Computed values

ordered Ge₀.₁Si₀.₉ (space group Cm, #8), neutral missing Si atom (site 5 of 9), 30-atom cell, Si-rich | PBEsol (remark: doubtful) | defect formation enthalpy ΔH_f 3.34 eV
Ag3Cu3Sn2 (space group Pm), neutral Ag vacancy (site 2 of 3), 32-atom cell, from the pure elements | PBEsol | defect formation enthalpy ΔH_f 0.34 eV
GeSiN₂O (space group Cm, #8), neutral missing N atom (next to 1 Ge and 2 Si), 30-atom cell, from the pure elements | MACE-MPA-0 (machine-learned potential) | defect formation enthalpy ΔH_f 3.53 eV
La₂NiSi₃ (space group P6̄m2, #187), neutral H interstitial, 24-atom cell, from the pure elements | PBE (remark: doubtful: it includes the strain energy of another functional's geometry) | defect formation enthalpy ΔH_f -0.28 eV
FeAl₂B₆ (space group C2/m, #12), neutral missing B atom (site 1 of 3), 27-atom cell, from the pure elements | PBEsol | defect formation enthalpy ΔH_f 2.07 eV
Ga₂AlSb₃ (space group P3m1, #156), neutral Ga-on-Sb antisite defect (site 1 of 6), 36-atom cell, from the pure elements | PBE+D3 (remark: doubtful: it includes the strain energy of another functional's geometry) | defect formation enthalpy ΔH_f 0.92 eV
Ga₂InP₂As (space group Cm, #8), neutral Ga-on-In antisite defect, 30-atom cell, from the pure elements | PET-OMat-S (machine-learned potential) | defect formation enthalpy ΔH_f -0.30 eV
B₂SbAs (space group R3m, #160), neutral missing B atom (next to 3 As and 1 Sb), 32-atom cell, from the pure elements | SevenNet-l3i5 (machine-learned potential) | defect formation enthalpy ΔH_f 0.95 eV
ThCu₂H₂ (space group P6/mmm, #191), neutral missing H atom, 30-atom cell, from the pure elements | LDA (remark: doubtful: it includes the strain energy of another functional's geometry) | defect formation enthalpy ΔH_f 0.74 eV
InBPSb (space group R3m, #160), neutral missing P atom, 28-atom cell, from the pure elements | PW91 (remark: doubtful: it includes the strain energy of another functional's geometry) | defect formation enthalpy ΔH_f 1.39 eV
β-trisilicon tetranitride, neutral H interstitial, 28-atom cell, N-rich | MACE-MPA-0 (machine-learned potential) | defect formation enthalpy ΔH_f 0.46 eV
GeSiCSn (space group P3m1, #156), neutral missing Ge atom, 36-atom cell, from the pure elements | PET-OMat-S (machine-learned potential) | defect formation enthalpy ΔH_f 1.90 eV
YAg₄In (space group F4̄3m, #216), neutral missing In atom, 24-atom cell, from the pure elements | SCAN (remark: doubtful: it includes the strain energy of another functional's geometry) | defect formation enthalpy ΔH_f 2.05 eV
ordered GeS₀.₅Se₀.₅ (space group R3m, #160), neutral missing S atom, 28-atom cell, from the pure elements | LDA | defect formation enthalpy ΔH_f 2.55 eV
Cd₄SSe₂Te (space group P3m1, #156), neutral missing Cd atom (next to 3 Se and 1 Te), 32-atom cell, from the pure elements | r²SCAN+D3(BJ) (remark: doubtful: it includes the strain energy of another functional's geometry) | defect formation enthalpy ΔH_f 3.43 eV
orthorhombic magnesium silicon nitride, neutral Mg self-interstitial, 32-atom cell, from the pure elements | PBE | defect formation enthalpy ΔH_f 7.42 eV